Computed values

non-crystalline ZrO2 layer over a non-crystalline Al2O3 underlayer, O atom (bonded to 3 Zr at 2.08 to 2.19 Å; 2.8 Å from the defect's centre; 4.0 Å into the amorphous ZrO2 from the interface) at an O vacancy (charge +2; 5.5 Å into the amorphous ZrO2 from the interface) in a stack; r2SCAN ΔSCF on HSE06 geometries (remark: atoms' shifts narrowly missed their lab check; one small model of the interface; includes a wider rearrangement of the stack); O 1s binding energy shift relative to the average inside the defect-free amorphous ZrO2 0.10 eV
β-Si3N4(0001) with 6.0 NH2 and 6.0 NH per nm², band of the symmetric N-H stretch of weakly hydrogen-bonded NH2 bonded to Hf and Si (one mode per cell) at the reacting site before the step N-Hf(NH2)(NEtMe)2* + NH3 → N-Hf(NH2)2(NEtMe)* + HNEtMe (earlier: Hf(NEtMe)4 binds at N-H and loses NEtMe as HNEtMe, then NH3 replaces the grafted group's NEtMe with NH2, releasing HNEtMe), 1.5 nm² cell; r2SCAN+rVV10 (remark: such values missed their lab check in r2SCAN+rVV10; rough for a hydrogen-bonded group); fundamental frequency in the Morse oscillator model 3295 cm⁻¹
alpha-Al2O3, vacancy–hafnium defect pair (V_Al–Hf_Al), charge 0, spin 1, about C1 symmetry, nucleus: O with 3 Al at 1.87 to 1.93 Å, 3.26 Å from the atom with the most spin; DD-PBE0 on HSE06 geometries; isotropic ¹⁷O hyperfine constant A_iso -28.2 MHz; ¹⁷O anisotropic hfi parameter (A∥ − a)/2 -63.7 MHz; nuclear quadrupole coupling constant of ¹⁷O -13.8 MHz; Voronoi spin population of the atom 0.823 electrons
NO on the Ge(100)-(2×1):H surface, one H on every dimer atom, undissociated, 0.78 molecules/nm²; rev-vdW-DF2//r2SCAN+rVV10 (remark: not checked against measurements; at best metastable, as a reacted form is lower in r2SCAN+rVV10); E_ad (negative values indicate attraction to the surface) -0.23 eV
YAG (Y3Al5O12) (Ia-3d), phosphorus incorporated on the oxygen sublattice; HSE06 (remark: an unsure finite-size correction; the host's gap may be too narrow; not checked against measurements); (7+/5+) level relative to the valence band maximum 1.30 eV; (7+/5+) level's depth below the conduction band minimum 4.99 eV
Si–N bond cleavage in water of the SiON model cluster Si(OSiH3)(NH2)2–NHSiH3 by OH⁻ accompanied by N(CH3)4⁺, explicit solvation by 3 extra waters, 1 molar etchant in preassociated form, associative channel, distinct from the lowest channel identified; ωB97M-V/SMD//B3LYP-D4 (remark: this method missed its lab check; ωB97M-V's Si-N barriers are far below those from measured etch rates); activation free energy at 25 °C (largest rise from the reactants or any earlier minimum) 58.9 kJ/mol
Br-adsorbed InP(110) (θ = 1.4 Br/nm², initially adsorbate-free surface), cell area 1.47 nm²; r2SCAN+rVV10; mean net atomic charge (Bader) of added Br with 1 P neighbours -0.37 e; d(Br-P), mean for added Br bonded to 1 P 2.249 angstrom
amorphous SiO2 with a free OH density of 1.4 nm⁻², etch step (*O)3SiF + HF(g) + NH3(g) → (*O)2SiF2 + *OH + NH3(g) (HF breaking the Si-O back bond, with NH3 as the proton's relay), 1.45 nm² slab cell, reaction at the Si with starting bonds of 1.58 Å to F and 1.62, 1.64 and 1.66 Å to O, of which the 1.66 Å one is cleaved; HSE06-D3(BJ)//r2SCAN+rVV10 with a ωB97M-V cluster correction (remark: r2SCAN+rVV10 missed its lab check on barriers; a barrierless path may exist; a higher saddle may lie on the way; one patch of a glass that a learned potential made; one site of one small amorphous model; other bonds change too; the saddle covers only a later part of the step; the surface is metastable, as it has a lower form); overall E_a (max. rise from any state to a later one, incl. desorption) 0.53 eV
amorphous Ga-Zn oxide (Ga:Zn = 2:1), Ga atom (bonded to 4 O; 2.67 Å from the defect) at an O vacancy (charge +2; the missing O was bonded to 2 Ga and 1 Zn; nearest metals Zn at 2.2 Å, Ga at 2.7 Å, Ga at 3.3 Å, Ga at 3.5 Å and Zn at 3.5 Å); r2SCAN (remark: such values missed their lab check; a learned potential made the glass); nuclear quadrupole coupling constant C_Q of ⁷¹Ga -14.5 MHz; quadrupole asymmetry parameter η 0.76
the gas-phase dissociative ionization e⁻ + Si(NMe2)2 → Si(NMe2) + NMe2⁺ (rearranged) + 2 e⁻; B2GP-PLYP-D3(BJ)//ωB97X-D3(BJ) (remark: not checked against measurements); thermochemical reaction threshold ΔE(0 K) 9.25 eV
H atom transfer from adsorbed CH2N to the Al-terminated NiAl(100) surface, leaving HCN*; rev-vdW-DF2 (remark: not checked against measurements); ΔE_rxn (species adsorbed separately) -0.22 eV
non-crystalline HfO2 layer over a non-crystalline InGa3Zn2O8 underlayer, O atom (bonded to 1 Zn at 1.98 Å and 2 Hf at 1.98 to 2.08 Å; 2.8 Å from the defect's centre; 1.0 Å into the amorphous HfO2 from the interface) at an O vacancy with added 2 F (charge 0; 1.4 Å into the amorphous InGa3Zn2O8 from the interface) in a stack; PBEsol ΔSCF on HSE06 geometries (remark: atoms' shifts narrowly missed their lab check; one small model of the interface; includes a wider rearrangement of the stack); defect-induced shift in the O 1s binding energy of the same atom -0.45 eV; contribution of initial-state effects to the oxygen 1s XPS shift compared with the same atom without the defect -0.48 eV; contribution of final-state screening to the oxygen 1s XPS shift compared with the same atom without the defect 0.03 eV
rhombohedral BaTiO3 (R3m), zirconium incorporated on the barium sublattice; HSE06 (remark: not converged with the cell's size; less sure for a partly filled d or f shell; the host's gap is unsure); (2+/+) level relative to the valence band maximum 3.50 eV; (2+/+) level's depth below the conduction band minimum 0.66 eV
W interstitial in a-Al3O3N, charge state +3, E_F at midgap, averaged over the lowest-energy site of each cell; r2SCAN+rVV10 on r2SCAN geometries (remark: not checked against measurements; a learned potential made the glass); E_sol (ref. bulk W) 3.95 eV; dissolution energy with respect to a free W atom -4.40 eV
Rh(CH2CHCH2)(CO)2_ads + H_ads → Rh(CO)2_ads + CH3CHCH2_ads on mixed Al/Rh-terminated RhAl(110) pre-covered with 7.9 H per nm², A = 1.01 nm²; r2SCAN+rVV10//rev-vdW-DF2 (remark: the same calculation in rev-vdW-DF2 missed its lab check on clean surfaces' barriers; the barrier may be too low, as DFT didn't follow the whole path; DFT didn't follow the whole path); activation energy relative to the separately adsorbed reactants 0.89 eV
GaN, vacancy–zinc defect pair (V_N–Zn_Ga), lowest-energy configuration for each charge state; HSE06 (remark: not checked against measurements); lowest principal value of the elastic dipole tensor for q = +2, E_F = E_VBM (positive = expansive) 10.0 eV; intermediate principal value of the elastic dipole tensor (positive = expansive) for charge state +2, Fermi level at the VBM 14.9 eV; highest principal component of the elastic dipole tensor, P_max (charge state +2, Fermi level at the valence band maximum, positive for expansion of the host) 16.6 eV
transition state 3 of the WO2(OH)-OWO2OH + HF2⁻ reaction in water (W–O scission pathway, cluster model of WO3), 4 further explicit waters, etchant at 1 mol/L, a path on which the metal first binds the new group; at this point: H transfer; B3LYP-D4/C-PCM; W–O_LG distance (LG: leaving group) 2.319 angstrom; magnitude of the imaginary wavenumber 256 cm⁻¹
reaction RhCp(CO)2* + H* → Rh(CO)2* + CpH* on Rh(211) precovered with 11.2 H per nm², A = 1.78 nm²; RPBE//rev-vdW-DF2 (remark: an adsorbate's ring lies on the surface, and has nearly left its metal; the barrier may be too low, as DFT didn't follow the whole path; DFT didn't follow the whole path); activation energy relative to the separately adsorbed reactants 0.76 eV
cyclo[C(CC)CCHCHCH] adsorbed on Al/Ru-terminated RuAl(110); rev-vdW-DF2 (remark: this method missed its lab check); formation energy relative to CH4(g) and H2(g) 7.97 eV
monoclinic ZrO2, carbon interstitial defect, total magnetic moment 1 μB for q = -3 and 0 μB for q = -4, metastable configuration at q = -3; HSE06 (remark: one charge is never the lowest (negative U); the same atoms are lower as another defect; such energies were too low in their lab check); vertical PL energy, conduction band electron captured by the defect at q = -3 0.50 eV; vertical absorption energy for exciting an electron from the defect at charge -4 to the conduction band 3.13 eV
nitrogen on the oxygen site with added hydrogen near the interface of a-Al2O3 on a-InGaZnO4, 6.6 Å from interface 2 on the amorphous InGaZnO4 side; TASK (remark: one site in one model; a metastable level in HSE06; the glass itself may hold the carrier; the passivant doesn't stay bonded at the defect; includes a wider rearrangement of the stack; an unsure charge correction; the same calculation in HSE06 missed its lab check); defect level (+5/+4) above E_V of a-InGaZnO4 0.43 eV; defect level (+4/+3) above E_V of a-InGaZnO4 1.92 eV
substitutional P on the Si sublattice with added H, near the interface of HfO2/SiO2 on Si0.75Ge0.25(001) with the in-plane lattice constant of Si, 2.1 Å from interface 1 into the Si0.75Ge0.25, whose upper (001) face abuts SiO2; HSE06 (remark: one site in one model; its depth differs with its charge); total spin magnetization in charge state +2 0.00 Bohr magnetons
amorphous SiCN:H with a hydrogen content of 21 at.% (simulation cell Si46N32C26H28), reaction Si-H + HBr → Si-Br + H2 of one molecule with one Si-H bond, at one 1.5 Å bond picked as typical, with the attacked Si bonded to H at 1.50, C at 1.78, C at 1.82 and C at 1.97 Å, and the leaving H to 1 Si, with the molecule beside it, before it reacts; r2SCAN+rVV10 (remark: the glass is a bond-switching model); q_Bader(attacked Si) 2.76 e; Bader effective charge of the departing H atom -0.67 e; net Bader charge on the reacting molecule's Br -0.28 e; AIM charge on the hydrogen atom being transferred 0.24 e
interstitial H near the interface of HfO2 on GaAs(110), 6.2 Å into the GaAs from interface 2, the lower (110) face of GaAs against HfO2, bonded to 1 As + 1 Ga at charge +1, bonded to 1 Ga at charge -1; HSE06 (remark: one site in one model; one charge is only metastable; its depth differs with its charge; this method missed its lab check); +1/0 trap level above the GaAs valence band edge 1.26 eV; conduction band minimum of GaAs minus the (+1/0) charge transition level -0.01 eV; defect level (+1/0) above E_V of a-HfO2 4.44 eV; (+1/0) charge transition level below the CBM of amorphous HfO2 1.11 eV